TiAl6 (C2/m), (100) surface, 4.7 Å film / HSEsol (remark: doubtful) / D(E) averaged from about 0.2 eV below to about 0.2 eV above EF: 0.391 states/eV per atom
rhombohedral V-Ru-Ga compound V3Ru3Ga2 (R3m), (11-20) surface, 4.2 Å slab / PBEsol / D(E) averaged from about 0.2 eV below to about 0.2 eV above EF: 0.892 states/eV per atom
cubic Ca-Tl compound CaTl3 (Pm-3m) / rMS-RPBEl / D(E) averaged from about 0.2 eV below to about 0.2 eV above EF: 0.537 states/eV per atom / mean Fermi speed: 9.152 10⁵ m/s
tetragonal Sc-Ru-Pt compound Sc5Ru4Pt (P4/mmm) / LDA / D(E) averaged from about 0.2 eV below to about 0.2 eV above EF: 0.671 states/eV per atom
orthorhombic hafnium zinc carbide (Hf2ZnC) (Cmcm), (001) surface, 8.9 Å slab / r²SCAN / D(E) averaged from about 0.2 eV below to about 0.2 eV above EF: 0.457 states/eV per atom
monoclinic MoTa2S5Se (Cm), 2D sheet, 2L / MS1 / D(E) averaged from about 0.2 eV below to about 0.2 eV above EF: 0.585 states/eV per atom
tetragonal Y-Pt-Ag compound Y2PtAg (P4/mmm), (110) surface, 9.9 Å slab / r²SCAN (remark: doubtful) / D(E) averaged from about 0.2 eV below to about 0.2 eV above EF: 0.724 states/eV per atom
tetragonal ordered InP0.5As0.5 (P4/mmm), (110) surface, 8.3 Å slab / PBEsol / D(E) averaged from about 0.2 eV below to about 0.2 eV above EF: 0.676 states/eV per atom